Computed values

Formula; Space group; Case; Theory; Remark; Result
monoclinic Mg3Y4Ru2 intermetallic; P2/m; (110)-oriented surface, film 3.4 angstroms in thickness; DFT-r2SCAN; -; density of electronic states g(E) within roughly 0.2 eV on either side of the Fermi level 0.825 states/eV per atom
tetragonal Ti4MnCo5 intermetallic; P4/mmm; -; DFT-r2SCAN; -; magnetization M 0.78 Bohr magnetons per atom
trigonal SrZn2F6 (strontium zinc fluoride); P-31m; -; DFT-PBEsol; -; electron band mass 0.53 m₀
MgCdHg2Te4; P-42m; In substituting for Cd, 1 in 4; PET-OMat-S (machine-learned potential); -; energy of substitution 0.25 eV
rhombohedral Zr2TaSe6 (zirconium tantalum selenide); R-3; -; DFT (LDA); doubtful: it includes the strain energy of another functional's geometry; enthalpy of formation -1.15 eV/atom
monoclinic Sr3Cu2In4 intermetallic; C2/m; (110)-oriented surface, film 17.2 angstroms in thickness; DFT-HSE06; doubtful: the cells may differ in a second way, such as a distortion that only some of them made, so their differences needn't come from the stated change; density of electronic states g(E) within roughly 0.2 eV on either side of the Fermi level 0.521 states/eV per atom
monoclinic ordered Cd0.8Hg0.2Se0.2Te0.8; Cm; (010)-oriented surface, film 9.1 angstroms in thickness; DFT-HSE06; -; calculated E_g 1.96 eV
Pt3Ag2; I4/mmm; (110) surface, 7.8 Å film; DFT-PBEsol; -; density of electronic states g(E) within roughly 0.2 eV on either side of the Fermi level 0.899 states/eV per atom
Mo2GaB; P63/mmc; -; DFT-r2SCAN; -; "a 3.141 Å; cell parameter along the c axis 12.70 Å"
rhombohedral Ba2SrTeO6; R-3; Y incorporated on the Ba sublattice, substituted fraction x = 1/8; MACE-MPA-0+D3(BJ) (machine-learned potential); -; energy of substitution -0.42 eV
hexagonal ScAgSn intermetallic; P63mc; (10-10)-oriented surface, film 7.9 angstroms in thickness; DFT-PBEsol; -; E_surf 1.43 J/m²
tetragonal Cs2Rb2OAt2; I4/mmm; (100)-oriented surface, film 14.2 angstroms in thickness; optB86b-vdW; -; ionization potential (IP) 2.85 eV
MgSc2Ir intermetallic; -; (110)-oriented film, ≈9-Å-thick layer with the outermost Ir substituted by Rh, indices in the ordered crystal's lattice basis; DFT-HSE06; -; calculated E_g 0.00 eV
hexagonal LaRh6Si4 (lanthanum rhodium silicide); P-6m2; As incorporated on the Si sublattice (8-fold site), substituted fraction x = 1/12; PET-OMAD-S (machine-learned potential); -; energy of substitution 0.65 eV
Ruddlesden-Popper Sr2TiO4; I4/mmm; Ru incorporated on the Ti sublattice, substituted fraction x = 1/5; PBEsol+SOC; -; "total magnetization of the cell 1.986 μ_B; highest spin moment of any atom 1.314 μ_B; magnitude of the largest atomic orbital magnetic moment 0.002 μ_B"
In3SeF7; -; free-standing 2D crystal; HISS; -; "calculated largest energy gap near the Fermi level 4.883 eV; calculated energy separation between the highest filled and lowest empty states 4.883 eV"
tetragonal La3In4Ge (lanthanum indium germanide); I4/mcm; Si incorporated on the Ge sublattice, substituted fraction x = 1/4; DFT-PBEsol; -; density of electronic states g(E) within roughly 0.4 eV on either side of the Fermi level 0.641 states/eV per atom
CaAg2TeSe4; Imma; neutral Te-on-Ca antisite, 32-atom cell, from the pure elements; DFT-r2SCAN; -; ΔE_f 4.37 eV
trigonal Au3Ag7Ga intermetallic; P3; Ni incorporated on the Ag sublattice (next to 7 Ag, 2 Au and 2 Ga), substituted fraction x = 1/21; MACE-MPA-0 (machine-learned potential); -; energy of substitution 0.47 eV
tetragonal Mn2Hg5 intermetallic; P4/mbm; (100)-oriented surface, film 4.9 angstroms in thickness; DFT-r2SCAN; -; "mean distance to the closest neighbouring atom 2.831 Å; film thickness t from the outermost nuclear positions 4.661 Å; shortest interatomic distance d_min 2.795 Å"
tetragonal Ru2RhNi2Al5 intermetallic; P4mm; -; PET-OMat-S (machine-learned potential); without LO-TO splitting; top zone-centre optical mode 382 cm^-1
tetragonal Al2GeTe; I-42d; (110)-oriented surface, film 10.5 angstroms in thickness; DFT-PBEsol; -; electron affinity 4.47 eV
rhombohedral La2Zr3Zn2 intermetallic; R3m; (11-20)-oriented surface, film 5.1 angstroms in thickness; DFT-HSE06; doubtful: it includes the strain energy of another functional's geometry; E_surf 1.14 J/m²
monoclinic AuGaS2 (gold gallium sulfide); Cc; -; DFT-PBEsol; -; bulk modulus B 31 GPa